Simulation summary

rhombohedral YAlO3 (yttrium orthoaluminate) (space group R3m, no. 160) was studied in PBE, where its lowest optical-branch frequency at the BZ center (negative for an imaginary mode) equals 194.0 cm^-1.
hexagonal AlB5As6 (space group P-6m2, no. 187) was studied in HSE06@PBE, where its calculated minimum direct energy gap equals 1.054 eV.